DFT results

GLLB-SC gives sphalerite-type CdTe (at 1 gigapascals) a calculated lowest direct bandgap of 1.423 eV. In the lab, CdTe (F-43m) at ambient pressure shows a band gap of 1.45 eV (298 K).